Simulation summary

anatase TiO$_{2}$
functional: DFT-r2SCAN
remark: doubtful: it includes the strain energy of another functional's geometry
total energy with respect to the P6422 structure: -151.0 meV per atom